{"formula": "PbPtTe", "sg": "P213", "xc": "r²SCAN+rVV10, harmonic", "1D u_rms(Te) at 298 K (r2SCAN+rVV10) [Å]": 0.0765}
{"formula": "orthorhombic BaMgTe2 (barium magnesium telluride)", "sg": "No. 62", "xc": "r²SCAN+rVV10, harmonic", "1D u_rms(Te) at 298 K (r2SCAN+rVV10) [Å]": 0.1145}
{"formula": "tetragonal SbSc4Te3", "sg": "No. 139", "xc": "r²SCAN+rVV10, harmonic", "1D u_rms(Te) at 298 K (r2SCAN+rVV10) [Å]": 0.0937}
{"formula": "In4GeSb2Te", "sg": "I-42m", "xc": "r²SCAN+rVV10, harmonic", "1D u_rms(Te) at 298 K (r2SCAN+rVV10) [Å]": 0.1141}
{"formula": "Sc3SbTe2", "sg": "R-3m", "case": "element: Te", "xc": "r²SCAN+rVV10, harmonic", "1D u_rms(Te) at 298 K (r2SCAN+rVV10) [Å]": 0.085}